Within r2SCAN, a Zn atom (bonded to 4 O; 2.51 Å from the defect) at interstitial H (charge +1; as a hydroxyl; nearest metals Zn at 2.4 Å, Zn at 2.5 Å, Zn at 2.5 Å, In at 2.6 Å and Zn at 2.6 Å) in amorphous ternary oxide containing indium and zinc in a mole ratio of 1 to 2 (remark: not checked against measurements; a learned potential made the glass; without the cell's charged background, about 0.2 eV higher per unit of positive charge; with the core hole its sign may differ) is found to have an initial-state ΔBE(Zn 1s) vs. the Zn mean in the defect-free film of 0.20 eV and a Zn 1s binding energy shift in the initial-state approximation, relative to the same atom without the defect of 0.16 eV.
A Zn atom (bonded to 4 O; 3.76 Å from the defect) at an O vacancy holding one H (charge -1; as H on metal; the missing O was bonded to 1 In and 3 Zn; nearest metals Zn at 1.8 Å, Zn at 2.0 Å, Zn at 2.2 Å, In at 2.7 Å and Zn at 3.0 Å) in amorphous ternary oxide containing indium and zinc in a mole ratio of 1 to 5 was studied in r2SCAN (remark: not checked against measurements; a learned potential made the glass; it may ionize in a larger cell; metals trap two of the electrons, and in HSE06 such forms are almost never as stable as charge +1; includes a lasting rearrangement of the glass; without the cell's charged background, about 0.2 eV higher per unit of positive charge; with the core hole its sign may differ), where its initial-state ΔBE(Zn 1s) vs. the Zn mean in the defect-free film equals 0.36 eV and its Zn 1s binding energy shift in the initial-state approximation, relative to the same atom without the defect equals 0.25 eV.
Within r2SCAN, a Zn atom (bonded to 4 O; 2.99 Å from the defect) at interstitial H (charge -1; as a hydroxyl; nearest metals Zn at 2.6 Å, Zn at 2.6 Å, Zn at 2.6 Å, Ga at 2.6 Å and Zn at 2.8 Å) in non-crystalline In–Ga–Zn oxide with [In]:[Ga]:[Zn] = 1:3:6 (remark: not checked against measurements; a learned potential made the glass; it may ionize in a larger cell; metals trap two of the electrons, and in HSE06 such forms are almost never as stable as charge +1; includes a lasting rearrangement of the glass; without the cell's charged background, about 0.2 eV higher per unit of positive charge; with the core hole its sign may differ) is found to have an initial-state ΔBE(Zn 1s) vs. the Zn mean in the defect-free film of 0.25 eV and a Zn 1s binding energy shift in the initial-state approximation, relative to the same atom without the defect of 0.10 eV.
A Zn atom (with a share of the trapped electrons; neighbours O at 2.00, 2.18 and 2.19 Å; nearest metal Ga at 2.52 Å; 1.5 Å from the defect) at an O vacancy (charge 0; the missing O was bonded to 2 Ga and 1 Zn; nearest metals Zn at 1.5 Å, Ga at 1.9 Å, Ga at 2.4 Å, Zn at 3.2 Å and Zn at 3.4 Å) in amorphous Ga-Zn oxide (Ga:Zn = 1:2) was studied in r2SCAN (remark: not checked against measurements; a learned potential made the glass; with the core hole its sign may differ), where its initial-state ΔBE(Zn 1s) vs. the Zn mean in the defect-free film equals 1.02 eV and its Zn 1s binding energy shift in the initial-state approximation, relative to the same atom without the defect equals 0.66 eV.
A Zn atom (bonded to 4 O; 3.33 Å from the defect) at interstitial H (charge +1; as a hydroxyl; nearest metals Zn at 2.3 Å, Zn at 2.3 Å, Zn at 2.5 Å, Zn at 2.6 Å and Zn at 2.6 Å) in amorphous ternary oxide containing gallium and zinc in a mole ratio of 1 to 5 was studied in r2SCAN (remark: not checked against measurements; a learned potential made the glass; without the cell's charged background, about 0.2 eV higher per unit of positive charge; with the core hole its sign may differ), where its initial-state ΔBE(Zn 1s) vs. the Zn mean in the defect-free film equals 0.40 eV and its Zn 1s binding energy shift in the initial-state approximation, relative to the same atom without the defect equals -0.01 eV.
Within r2SCAN, a Zn atom (bonded to 4 O; 2.34 Å from the defect) at interstitial H (charge +1; as a hydroxyl; nearest metals Zn at 2.3 Å, Ga at 2.5 Å, Ga at 2.6 Å, In at 2.6 Å and In at 2.9 Å) in non-crystalline In–Ga–Zn oxide with [In]:[Ga]:[Zn] = 2:1:3 (remark: not checked against measurements; a learned potential made the glass; without the cell's charged background, about 0.2 eV higher per unit of positive charge; with the core hole its sign may differ) is found to have an initial-state ΔBE(Zn 1s) vs. the Zn mean in the defect-free film of 0.30 eV and a Zn 1s binding energy shift in the initial-state approximation, relative to the same atom without the defect of 0.29 eV.